Computed values

| Formula | Symmetry | System | Functional | Remark | Result |
|---|---|---|---|---|---|
| tetragonal CoAsO4 | I4_1md | calculated at 300 K | r2SCAN+U | - | phonon thermal conductivity along the a axis 29 W/m-K; κ_lat (b axis) 29 W/m-K; lattice thermal conductivity κl in the c direction 55 W/m-K |
| tetragonal Al2LiNaTe4 | I-4 | calculated at 300 K | r2SCAN+rVV10 | - | lattice thermal conductivity 1.6 W/m-K; lattice thermal conductivity κl in the absence of isotopic disorder 1.6 W/m-K; κL at 100 nm grain size 1.1 W/m-K; lattice heat diffusivity 1.3 mm²/s; volumetric specific heat at constant volume 1.21 MJ/(m³ K); heat-capacity-weighted phonon–phonon linewidth in per cent of frequency 3.7 |
| Cu3MnSe2S2 | C2 | at 300 K | r2SCAN | metallic, and in good metals electrons carry most of the heat; the lattice part leaves out scattering by electrons, so may be too high | lattice thermal conductivity 3.8 W/m-K; lattice thermal conductivity κl in the absence of isotopic disorder 3.8 W/m-K; κL at 100 nm grain size 2.2 W/m-K; lattice heat diffusivity 1.9 mm²/s; volumetric specific heat at constant volume 2.00 MJ/(m³ K); heat-capacity-weighted phonon–phonon linewidth in per cent of frequency 2.7 |
| monoclinic Al4SiO8 | C2/m | calculated at 300 K | r2SCAN | - | lattice thermal conductivity 28 W/m-K; lattice thermal conductivity κl in the absence of isotopic disorder 28 W/m-K; κL at 100 nm grain size 17 W/m-K; lattice heat diffusivity 10 mm²/s; volumetric specific heat at constant volume 2.70 MJ/(m³ K); heat-capacity-weighted phonon–phonon linewidth in per cent of frequency 1.0 |
| Ba3Sn2 | P43212 | at 300 K | r2SCAN | - | lattice thermal conductivity 0.71 W/m-K; lattice thermal conductivity κl in the absence of isotopic disorder 0.72 W/m-K; κL at 100 nm grain size 0.58 W/m-K; lattice heat diffusivity 0.70 mm²/s; volumetric specific heat at constant volume 1.02 MJ/(m³ K); heat-capacity-weighted phonon–phonon linewidth in per cent of frequency 2.2 |
| BiRuO4 | C2/c | at 600 K | r2SCAN | - | lattice thermal conductivity 2.7 W/m-K; lattice thermal conductivity κl in the absence of isotopic disorder 2.7 W/m-K; κL at 100 nm grain size 2.3 W/m-K; lattice heat diffusivity 0.88 mm²/s; volumetric specific heat at constant volume 3.12 MJ/(m³ K); heat-capacity-weighted phonon–phonon linewidth in per cent of frequency 4.9 |
| Mg2NF | I41/amd | at 300 K | r2SCAN | - | phonon thermal conductivity along the a axis 16 W/m-K; κ_lat (b axis) 16 W/m-K; lattice thermal conductivity κl in the c direction 11 W/m-K |
| wurtz-stannite FeCu2SiS4 | - | calculated at 300 K | r2SCAN | - | lattice thermal conductivity 6.0 W/m-K; lattice thermal conductivity κl in the absence of isotopic disorder 6.0 W/m-K; κL at 100 nm grain size 2.6 W/m-K; lattice heat diffusivity 3.0 mm²/s; volumetric specific heat at constant volume 2.03 MJ/(m³ K); heat-capacity-weighted phonon–phonon linewidth in per cent of frequency 2.2 |
| O3-NaRhO2 | R-3m | at 300 K | r2SCAN | - | phonon thermal conductivity along the a axis 54 W/m-K; κ_lat (b axis) 54 W/m-K; lattice thermal conductivity κl in the c direction 9.2 W/m-K |
| monoclinic ScSbS3 | P2_1/m | calculated at 600 K | r2SCAN+rVV10 | - | lattice thermal conductivity 2.6 W/m-K; lattice thermal conductivity κl in the absence of isotopic disorder 2.6 W/m-K; κL at 100 nm grain size 1.9 W/m-K; lattice heat diffusivity 1.5 mm²/s; volumetric specific heat at constant volume 1.74 MJ/(m³ K); heat-capacity-weighted phonon–phonon linewidth in per cent of frequency 3.8 |
| MgBeSn2P4 | I-4 | at 300 K | r2SCAN | - | phonon thermal conductivity along the a axis 21 W/m-K; κ_lat (b axis) 21 W/m-K; lattice thermal conductivity κl in the c direction 20 W/m-K |
| rhombohedral IrF3 | R-3c | calculated at 600 K | r2SCAN | - | phonon thermal conductivity along the a axis 9.8 W/m-K; κ_lat (b axis) 9.8 W/m-K; lattice thermal conductivity κl in the c direction 14 W/m-K |
| tetragonal ZnCaGe2N4 | I-4 | calculated at 600 K | r2SCAN | - | lattice thermal conductivity 5.8 W/m-K; lattice thermal conductivity κl in the absence of isotopic disorder 5.9 W/m-K; κL at 100 nm grain size 4.1 W/m-K; lattice heat diffusivity 1.9 mm²/s; volumetric specific heat at constant volume 3.04 MJ/(m³ K); heat-capacity-weighted phonon–phonon linewidth in per cent of frequency 3.3 |
| triclinic KNdS2O8 | P-1 | calculated at 300 K | r2SCAN | - | phonon thermal conductivity along the a axis 1.0 W/m-K; κ_lat (b axis) 1.1 W/m-K; lattice thermal conductivity κl in the c direction 0.81 W/m-K |
| tetragonal MgAgAsO4 | I-4 | calculated at 300 K | r2SCAN | - | lattice thermal conductivity 1.9 W/m-K; lattice thermal conductivity κl in the absence of isotopic disorder 1.9 W/m-K; κL at 100 nm grain size 1.5 W/m-K; lattice heat diffusivity 0.94 mm²/s; volumetric specific heat at constant volume 2.01 MJ/(m³ K); heat-capacity-weighted phonon–phonon linewidth in per cent of frequency 4.1 |
| hexagonal CuHo3SiS7 | P6_3 | calculated at 600 K | r2SCAN | - | phonon thermal conductivity along the a axis 1.0 W/m-K; κ_lat (b axis) 1.0 W/m-K; lattice thermal conductivity κl in the c direction 1.2 W/m-K |